crystal & case & method & remark & quadrupole coupling constant C_Q of ¹¹⁵In [MHz] \\
\hline
amorphous form of In2O3 & In atom (bonded to 6 O; 3.17 Å from the defect) at interstitial H (charge -1; as a hydroxyl; nearest metals In at 2.6 Å, In at 2.7 Å, In at 2.9 Å, In at 3.2 Å and In at 3.2 Å) & HSE06 on r²SCAN geometries & such values missed their lab check, which had only other elements; a learned potential made the glass; metals trap two of the electrons, and in HSE06 such forms are almost never as stable as charge +1; includes a lasting rearrangement of the glass & -143 \\
amorphous In-Ga-Zn-O (In:Ga:Zn = 2:1:3) & In atom (bonded to 6 O; 2.86 Å from the defect) at interstitial H (charge -1; as a hydroxyl; nearest metals In at 2.3 Å, In at 2.5 Å, Zn at 2.5 Å, Zn at 2.6 Å and Zn at 2.7 Å) & HSE06 on r²SCAN geometries & such values missed their lab check, which had only other elements; a learned potential made the glass; metals trap two of the electrons, and in HSE06 such forms are almost never as stable as charge +1 & 142 \\